r2SCAN meta-GGA gives NaNb3O8 in Ibam a volumetric mass density of 5.33 g cm⁻³, a formation energy ΔEcp relative to the most competing phases of 13 meV per atom and an E_coh of 6.43 eV per atom.